DFT results

With r2SCAN+rVV10, we obtain for Li2SnBr4 in C2/m a nearest neighbours (Li–Br) of 2.56 Å and a nearest neighbours (Sn–Br) of 2.98 Å. With DFT-r2SCAN, we obtain for V2CoIrSi2 in Pm, no. 6 a nearest neighbours (V–Co) of 2.29 Å, a nearest neighbours (Co–Si) of 2.32 Å, a nearest neighbours (Ir–Si) of 2.43 Å and a nearest neighbours (V–Ir) of 2.43 Å.